Calculated properties

a (100) superlattice of anatase TiO2 and SiO2, 2 and 1 cation planes in turn, stress-free, space group P1, the ideal anatase cell's axes | PBEsol on r²SCAN+rVV10 geometries (remark: not checked against measurements) | site-averaged aa component of the Ti Born effective charge tensor: 5.67 e | avg. Ti Born effective charge (BEC, bb component): 6.34 e | mean Born effective charge Z*cc of Ti: 5.29 e | site-averaged aa component of the Si Born effective charge tensor: 4.53 e | avg. Si Born effective charge (BEC, bb component): 3.59 e | mean Born effective charge Z*cc of Si: 3.61 e